| Formula | Space group | System | Method | Density of states within about 0.2 eV of the Fermi level [states/eV per atom] |
|---|---|---|---|---|
| orthorhombic MgW | Cmmm | - | GGA-PBEsol | 0.588 |
| Ca3Hg2 | P4/mbm | (100) surface, 12.6 Å film | GGA-PBEsol | 0.740 |